First-principles data

Crystal & Symmetry & Theory & Result & experimental value \\
\hline
Y2Ru3Si5 & Ibam & DFT-r2SCAN & volume 16.2 Å³/atom & - \\
K$_{3}$H & Cmcm, #63 & r²SCAN+rVV10 & density 0.98 g/cm³; energy above competing phases 48 meV/atom; cohesive energy 1.38 eV/atom; states at Fermi level 0.39 per eV per atom & - \\
PdTe & R$\bar{3}$m, #166 & DFT-r2SCAN & spin polarisation of the current, negative for the minority spin 0.0 %; lowest plasma frequency of any direction 5.42 eV; highest plasma frequency of any direction 6.95 eV; resistivity times mean free path 10.3 10⁻¹⁶ Ω m²; resistivity times mean free path, along the best axis 9.1 10⁻¹⁶ Ω m²; resistivity times mean free path, along the worst axis 14.1 10⁻¹⁶ Ω m² & - \\
Zn$_{2}$GaSbN$_{4}$ & Pc, #7 & DFT-r2SCAN & net magnetic moment 0.00 μB/atom & - \\
ReRhPt & Imm2, #44 & DFT-r2SCAN & formation energy -0.18 eV/atom & - \\
SrS$_{2}$ & I4/mcm, #140 & r²SCAN+D3 & net magnetic moment 0.00 μB/atom & - \\
LiBaF3 & Pm-3m & DFT-r2SCAN & static dielectric constant 13.0 & static permittivity = 11.71 (cubic) \\
AlSiTe & R-3m & a calculation of masses (PBEsol's bands fitted to HSE06's, without spin-orbit coupling) & complexity factor of the electrons in HSE06 6.1; density-of-states mass of the electrons in HSE06 2.35 mₑ; electron mass in HSE06, in the lightest direction 0.68 mₑ; electron mass in HSE06, in the heaviest direction 0.76 mₑ; least vertical distance from the electrons' band to the next, near its edge, in HSE06 0.05 eV; assured complexity factor of the electrons in HSE06 6.1 & - \\
Na$_{2}$SiAs$_{2}$ & Ibam, #72 & r²SCAN+rVV10 & static dielectric constant 13.8 & - \\
CaY$_{2}$H$_{4}$O$_{2}$ & I4/mmm, #139 & DFT-r2SCAN & volume 13.2 Å³/atom & - \\
LuMgPd2 & R-3m & DFT-r2SCAN & net magnetic moment 0.00 μB/atom & - \\
Sc$_{4}$B$_{3}$C & R$\bar{3}$m, #166 & DFT-r2SCAN & density 3.39 g/cm³; energy above competing phases 30 meV/atom; cohesive energy 5.98 eV/atom; states at Fermi level 0.55 per eV per atom & - \\
LaGaN$_{2}$ & I$\bar{4}$2d, #122 & r²SCAN+rVV10 & net magnetic moment 0.00 μB/atom & - \\
Ti$_{2}$MnBe$_{2}$ & Fdd2, #43 & DFT-r2SCAN & formation energy -0.09 eV/atom & - \\
Rb2LiNbO4 & Cmc21 & DFT-r2SCAN & net magnetic moment 0.00 μB/atom & - \\
La4Si3 & I-43d & r²SCAN, at 300 K with vibrations & volume at 300 K with vibrations by r2SCAN 29.42 Å³ per atom & - \\